Simulation summary

We ran HISS on Sn<sub>Hf</sub> in monoclinic hafnium oxide (space group P2<sub>1</sub>/c) (total magnetization (μB): 0 for q = 0, 1 for q = -1) (remark: one charge is never the lowest (negative U); the host also self-traps holes; such values missed their lab check) and found that its 0 K emission peak width (FWHM) for capture of a VBM hole by the -1 charge state is 0.66 eV.

When Ni on Si's site in 3C-SiC (space group F-43m) (net spin 1 μB at charge +1 and 2 μB at charge 0) is calculated with HSE (remark: such values missed their lab check), the emission FWHM at 0 K for electron capture in charge state +1 is 0.34 eV.